DFT results

Compound & System & Method & Remark & Result \\
\hline
second transition state in the aqueous cleavage of the Si-C bond of Si(OH)3-CH2SiH3 (a cluster model of SiC or SiCO) by HF2⁻ & 2 further explicit waters, etchant at 1 mol/L, associative path; at this point: Si-C breaks and H transfer & B3LYP-D4/C-PCM & - & d(Si–C) for the bond to the leaving group 2.866 Å; modulus of the imaginary frequency ωi 295 cm-1 \\
interstitial Au in amorphous Ta50C25N25 & relaxed from the largest voids, mean over sites & DFT-r2SCAN & this method missed its lab check; a learned potential made the glass; other atoms move most in some hops; single hops understate the barrier to diffusion & lowest single-hop migration barrier 2.12 eV; dissolution energy at the saddle point of the lowest-barrier hop, relative to bulk Au 3.65 eV \\